## Ga2Al3BAs6 [Cm]
PBEsol results
volume: 21.3 Å³ per atom

## LaScAl2O6 [P4/mmm], at 3 GPa
r2SCAN results
lattice parameter a: 3.685 Å
lattice parameter c: 7.359 Å
ρ_calc: 5.546 g/cc
average nearest-neighbor distance: 1.975 Å
shortest center-to-vertex distance in the O coordination polyhedron: 1.777 Å
distance from oxygen to the furthest atom in its first coordination sphere: 1.903 Å